{"compound": "TiMoCN", "space_group": "P3m1, No. 156", "method": "PBE", "density of states within about 0.2 eV of the Fermi level [states/eV per atom]": 0.493, "mean Fermi velocity [10⁵ m/s]": 3.136}